Computed values

2H-MoTe2 (space group P63/mmc) with N replacing 1.56% of the Te atoms (4.1×10²⁰ cm⁻³), bulk layered compound, periodic impurities in the neutral charge state, lattice vectors from r2SCAN+rVV10 before doping, SOC off | TASK on r2SCAN+rVV10 geometries (remark: not checked against measurements; its carriers are neither clearly free nor bound) | magnetic moment per dopant: 0.93 μB | magnetic moment on N: 0.13 μB | magnetic moment on N's neighbors: -0.07 μB